| Compound | Symmetry | Functional | Shortest H–O distance [Å] | Shortest H–N distance [Å] | Shortest C–H distance [Å] | Shortest C–O distance [Å] |
|---|---|---|---|---|---|---|
| C4H4O3N2 | P-1 | r2SCAN+rVV10 | 0.98 | 1.03 | 1.08 | 1.24 |